Calculated properties

Crystal  System  Method  Al effective coordination number  Average first-shell bond length of Al [Å]  Hf effective coordination number  Average first-shell bond length of Hf [Å]  O effective coordination number  Average first-shell bond length of O [Å]
polar orthorhombic (Pca21) HfO₂ with Al on 6.25% of the cation sites and compensating vacancies on 1.56% of the O sites  in-plane lattice fixed to the polar phase's (001) plane at 0% biaxial strain, most stable orientation of this phase, one Hf₃₀Al₂O₆₃ special quasirandom structure  r2SCAN+rVV10  5.0  1.904  6.6  2.123  3.3  2.107